crystal & symmetry & case & functional & remark & result & experiment \\
\hline
monoclinic Ir$_3$Ti$_2$Zn & C2/m & (001)-oriented surface & DFT-PBEsol & - & specific surface energy 2.57 J/m² & - \\
trigonal Ba$_2$P$_4$Sn$_2$Th & P-3m1 & - & r2SCAN+rVV10 & - & formation energy -1.04 eV atom⁻¹ & - \\
tetragonal Mo$_4$N$_{23}$Ti$_{20}$ & P4/mmm & - & DFT (r2SCAN) & - & incompressibility 302 GPa & - \\
RbDy2CuS4 & Cmcm & - & r2SCAN+rVV10 & - & atomic volume 22.9 A^3/atom & - \\
zircon-type HfO$_4$Si & - & Cu interstitial & r2SCAN, against HSE06's band edges & - & position of the defect's donor level below E$_{CBM}$ 1.63 eV; acceptor level above the VBM 5.62 eV; deepest defect energy level (above the VBM or below the CBM, whichever is closer) 2.07 eV & - \\
monoclinic B$_4$C & Cm & - & DFT (r2SCAN) & - & formation energy -0.13 eV atom⁻¹ & B4C (rhombohedral, R-3m): formation enthalpy = -72 kJ/mol, or -0.149 eV/atom (298 K) \\
orthorhombic GaIS & Pca2$_1$ & - & HSE06+D3 & - & formation energy -0.71 eV atom⁻¹ & - \\
triclinic Re$_2$SSe$_3$ & P-1 & H interstitial & the study of a defect (r2SCAN+rVV10, against HSE06's band edges) & - & defect formation energy at mid-gap under the most favorable growth conditions 1.21 eV; defect formation energy of interstitial hydrogen in the +1 charge state for E$_F$ at the top of the valence band 0.34 eV & - \\
hexagonal CsN$_{20}$Si$_8$Ta$_8$ & P-6m2 & - & r2SCAN+rVV10 & - & volumetric mass density 7.43 g/cm³; energy above the convex hull of competing phases 32 meV/atom; cohesive energy (E$_{coh}$) 6.78 eV atom⁻¹; total DOS at the Fermi energy 0.18 per eV per atom & - \\
cubic K$_2$S & Fm-3m & - & r2SCAN+rVV10 & - & volumetric mass density 1.84 g/cm³; energy above the convex hull of competing phases -173 meV/atom; cohesive energy (E$_{coh}$) 2.91 eV atom⁻¹ & density = 1.74 g/cm³ (cubic, 298 K), cohesive energy = 199.9 kcal/mol (experimental atomization energy per formula unit) \\
trigonal Al$_2$CaN$_4$Si & P3$_1$21 & - & hybrid DFT (HSE06) & - & calculated minimum direct band gap 4.49 eV & - \\
rhombohedral C$_2$TiV & R-3m & (10-14)-oriented surface & DFT (r2SCAN) & - & E$_{vac}$ − E$_F$ 4.11 eV & - \\
Hf15N16 & Im-3m & (100) surface & DFT (r2SCAN) & - & specific surface energy 1.60 J/m² & - \\
HgIn2Se2S2 & F-43m & - & r2SCAN+rVV10 & - & volumetric mass density 6.24 g/cm³; energy above the convex hull of competing phases 17 meV/atom; cohesive energy (E$_{coh}$) 3.11 eV atom⁻¹ & - \\
tetragonal BiFe$_2$Pt$_3$ & I4/mmm & - & DFT (r2SCAN) & - & volumetric mass density 14.14 g/cm³; energy above the convex hull of competing phases 33 meV/atom; cohesive energy (E$_{coh}$) 5.05 eV atom⁻¹; total DOS at the Fermi energy 0.61 per eV per atom & - \\
NaLa12Sn2VO24 & R3 & - & DFT (r2SCAN) & the magnetic order is undecided & max. atomic moment 1.50 μB; μ_0M_s 0.03 T; E(lowest non-FM order) − E(FM) 0.0 meV per magnetic atom & - \\
Ce2MnN3 & Immm & (101) surface & r2SCAN+rVV10 & - & specific surface energy 1.91 J/m² & - \\
triclinic Na$_{15}$O$_{20}$W$_4$ & P-1 & - & r2SCAN+U & - & atomic volume 12.3 A^3/atom & - \\
orthorhombic In$_2$S$_3$ & Cmc2$_1$ & - & hybrid DFT (HSE06) & - & calculated minimum direct band gap 2.33 eV & In2S3 (β, I41/amd): smallest direct gap = 2.03 eV (300 K, optical) \\
tetragonal Al$_3$Cs$_4$MgSi$_4$ & P-42m & (001)-oriented surface & DFT (r2SCAN) & - & specific surface energy 0.04 J/m² & - \\
trigonal Ga$_2$Ni$_2$Si & P-3m1 & - & DFT (r2SCAN) & - & volumetric mass density 7.28 g/cm³; energy above the convex hull of competing phases 23 meV/atom; cohesive energy (E$_{coh}$) 4.32 eV atom⁻¹; total DOS at the Fermi energy 0.24 per eV per atom & - \\
hexagonal AlBe$_2$SbTe$_2$ & P6$_3$mc & - & r2SCAN+rVV10 & - & volumetric mass density 4.73 g/cm³; cohesive energy (E$_{coh}$) 3.56 eV atom⁻¹ & - \\
ScHfFe4 & P63mc & (11-22) surface & DFT (r2SCAN) & - & specific surface energy 2.28 J/m² & - \\
tetragonal BaN$_{16}$Sc$_{11}$Zr$_4$ & I4/mmm & - & DFT (r2SCAN) & - & net spin moment 0.00 μ_B/atom & - \\